First-principles data

At the DFT-LDA level, lead substituting for yttrium (Pb<sub>Y</sub>) in YB<sub>6</sub> in Pm-3m (1 in every 8 substituted) shows a density of states N(E) averaged over approximately E<sub>F</sub> ± 0.4 eV of 0.126 states/eV per atom.

At the r²SCAN level, a neutral nitrogen vacancy defect (Vac<sub>N</sub>) in Zr<sub>4</sub>GaSnN<sub>2</sub> in P-6m2 (32-atom simulation cell) shows a density of states N(E) averaged over approximately E<sub>F</sub> ± 0.4 eV of 0.474 states/eV per atom.

According to GGA-PBEsol, tantalum substituting for tungsten (Ta<sub>W</sub>) in α-WP<sub>2</sub> (1 in every 12 substituted) has a density of states N(E) averaged over approximately E<sub>F</sub> ± 0.4 eV of 0.323 states/eV per atom.

At the r2SCAN+D3(BJ)-ATM level, antimony substituting for germanium (Sb<sub>Ge</sub>) (5-fold site) in Ca<sub>2</sub>Ir<sub>4</sub>ZnGe<sub>3</sub> in C222 (1 in every 9 substituted) shows a density of states N(E) averaged over approximately E<sub>F</sub> ± 0.4 eV of 0.372 states/eV per atom.

According to SCAN, WFe<sub>4</sub>Al in F-43m has a density of states N(E) averaged over approximately E<sub>F</sub> ± 0.4 eV of 0.656 states/eV per atom, a degree of spin polarisation around E<sub>F</sub> of 8.72 % and a maximum spin magnetic moment on a single atom of 2.190 Bohr magnetons.

According to OFR2, Pd<sub>5</sub>PbBi in P4/mmm has a density of states N(E) averaged over approximately E<sub>F</sub> ± 0.4 eV of 0.380 states/eV per atom.

According to GGA-PBEsol, tin substituting for titanium (Sn<sub>Ti</sub>) (site 2 of 2) in D024 TiPt<sub>3</sub> in P6<sub>3</sub>/mmc (1 in every 8 substituted) (remark: doubtful: the average over energy may be far from the value at the Fermi level itself, and can even change the other way) has a density of states N(E) averaged over approximately E<sub>F</sub> ± 0.4 eV of 0.513 states/eV per atom.

At the r²SCAN level, a neutral magnesium-on-calcium antisite defect (Mg<sub>Ca</sub>) (site 2 of 3) in Ca<sub>5</sub>Mg in P-6m2 (24-atom simulation cell) shows a density of states N(E) averaged over approximately E<sub>F</sub> ± 0.4 eV of 1.045 states/eV per atom.

At the r2SCAN+D3(BJ) level, Hf<sub>4</sub>S<sub>4</sub>SeTe<sub>3</sub> in P1 (remark: doubtful: the average over energy may be far from the value at the Fermi level itself, and can even change the other way) shows a density of states N(E) averaged over approximately E<sub>F</sub> ± 0.4 eV of 0.157 states/eV per atom.

At the GGA-PBEsol level, Sr<sub>6</sub>TaO<sub>8</sub> in Fm-3m shows a density of states N(E) averaged over approximately E<sub>F</sub> ± 0.4 eV of 0.307 states/eV per atom.

At the AM05 level, Sc<sub>3</sub>NiAl<sub>5</sub> in P31m shows a density of states N(E) averaged over approximately E<sub>F</sub> ± 0.4 eV of 0.393 states/eV per atom.

According to GGA-PBEsol, IrCoZn in I4mm has a density of states N(E) averaged over approximately E<sub>F</sub> ± 0.4 eV of 1.023 states/eV per atom, a degree of spin polarisation around E<sub>F</sub> of -8.58 % and a maximum spin magnetic moment on a single atom of 1.077 Bohr magnetons.

At the GGA-PBEsol level, a neutral yttrium-on-platinum antisite defect (Y<sub>Pt</sub>) in YRhPt<sub>2</sub> in P4/mmm (32-atom simulation cell) shows a density of states N(E) averaged over approximately E<sub>F</sub> ± 0.4 eV of 0.727 states/eV per atom.

According to GGA-PBEsol, CrPt<sub>6</sub>In in P4/mmm has a density of states N(E) averaged over approximately E<sub>F</sub> ± 0.4 eV of 0.922 states/eV per atom, a degree of spin polarisation around E<sub>F</sub> of 43.89 % and a maximum spin magnetic moment on a single atom of 2.493 Bohr magnetons.

According to MS-PBEl, B2 CoGa has a density of states N(E) averaged over approximately E<sub>F</sub> ± 0.4 eV of 0.579 states/eV per atom.

At the BLYP level, mercury substituting for indium (Hg<sub>In</sub>) in SrScPt<sub>2</sub>In in I-4m2 (1 in every 5 substituted) shows a density of states N(E) averaged over approximately E<sub>F</sub> ± 0.4 eV of 0.678 states/eV per atom.

At the GGA-PBEsol level, Ni<sub>2</sub>Cu<sub>3</sub>Al<sub>3</sub> in P-62m shows a density of states N(E) averaged over approximately E<sub>F</sub> ± 0.4 eV of 0.298 states/eV per atom.

At the HSE03 level, Mo<sub>3</sub>VSe<sub>8</sub> in Pmm2 shows a density of states N(E) averaged over approximately E<sub>F</sub> ± 0.4 eV of 0.258 states/eV per atom.

According to r2SCAN+rVV10+SOC, Hf substituting for Y (14-fold site) in Y3ZrRh4 in P4/mmm (1 in 12) has a density of states N(E) averaged over approximately E<sub>F</sub> ± 0.4 eV of 0.586 states/eV per atom.

At the HSE level, tungsten substituting for hafnium (W<sub>Hf</sub>) in HfZrCTe in P-3m1 (1 in every 8 substituted) shows a density of states N(E) averaged over approximately E<sub>F</sub> ± 0.4 eV of 0.239 states/eV per atom.

According to DFT-LDA, a neutral Ag vacancy (site 4 of 5) in Ag12CuIn3 in P4/mmm (32-atom cell) has a density of states N(E) averaged over approximately E<sub>F</sub> ± 0.4 eV of 0.312 states/eV per atom.

According to HSE, a neutral carbon vacancy defect (Vac<sub>C</sub>) in Nb<sub>4</sub>GeC<sub>2</sub>Sb in P-6m2 (32-atom simulation cell) has a density of states N(E) averaged over approximately E<sub>F</sub> ± 0.4 eV of 0.348 states/eV per atom.

At the r2SCAN+SOC level, silver substituting for platinum (Ag<sub>Pt</sub>) (site 2 of 3) in monoclinic Pt<sub>3</sub>Si (1 in every 24 substituted) shows a density of states N(E) averaged over approximately E<sub>F</sub> ± 0.4 eV of 0.294 states/eV per atom.

According to GGA-PBEsol, a neutral nitrogen interstitial (N<sub>i</sub>) in AgSb<sub>3</sub> in R-3m (52-atom simulation cell) has a density of states N(E) averaged over approximately E<sub>F</sub> ± 0.4 eV of 0.449 states/eV per atom.

According to r²SCAN, germanium substituting for gallium (Ge<sub>Ga</sub>) (site 2 of 3) in MgLa<sub>2</sub>Zn<sub>3</sub>Ga<sub>4</sub> in C222 (1 in every 12 substituted) has a density of states N(E) averaged over approximately E<sub>F</sub> ± 0.4 eV of 0.304 states/eV per atom.

At the HSE06+D3(BJ) level, VPtS<sub>4</sub> in C2/m shows a density of states N(E) averaged over approximately E<sub>F</sub> ± 0.4 eV of 0.126 states/eV per atom, a degree of spin polarisation around E<sub>F</sub> of 62.18 % and a maximum spin magnetic moment on a single atom of 1.228 Bohr magnetons.

At the HSE level, PdAu<sub>4</sub>Al in Amm2 shows a density of states N(E) averaged over approximately E<sub>F</sub> ± 0.4 eV of 0.280 states/eV per atom.

According to GGA-PBEsol, a neutral Hf-on-Ti antisite in HfTiCr4 in F-43m (24-atom cell) has a density of states N(E) averaged over approximately E<sub>F</sub> ± 0.4 eV of 0.694 states/eV per atom.

According to GGA-PBEsol, D022 TaAl3 in I4/mmm has a density of states N(E) averaged over approximately E<sub>F</sub> ± 0.4 eV of 0.193 states/eV per atom.

According to HSE06+D3(BJ), lead substituting for arsenic (Pb<sub>As</sub>) (3-fold site) in As<sub>3</sub>Se<sub>2</sub> in R-3m (1 in every 21 substituted) has a density of states N(E) averaged over approximately E<sub>F</sub> ± 0.4 eV of 0.216 states/eV per atom.

According to DFT-LDA, O substituting for S (site 1 of 3) in Ti3InS6 in P-3m1 (1 in 24) has a density of states N(E) averaged over approximately E<sub>F</sub> ± 0.4 eV of 0.399 states/eV per atom.

At the r²SCAN level, a neutral In vacancy in ScIr2In in Fm-3m (32-atom cell) (remark: doubtful: the average over energy may be far from the value at the Fermi level itself, and can even change the other way) shows a density of states N(E) averaged over approximately E<sub>F</sub> ± 0.4 eV of 0.282 states/eV per atom.